Simulation summary

gallium(III) nitride (GaN), magnesium at the gallium position adjacent to cadmium at the gallium position, charge 0, spin 1, about Cs symmetry, nucleus: Ga with 4 N at 1.92 to 1.94 Å, 1.92 Å from the atom with the most spin, mean of 2 alike by DD-PBE0 on HSE06 geometries (remark: the isotropic part lacks core polarization) -> gallium-69 contact hyperfine constant -48.4 MHz, ⁶⁹Ga anisotropic hyperfine parameter b (A∥ = a + 2b) -0.67 MHz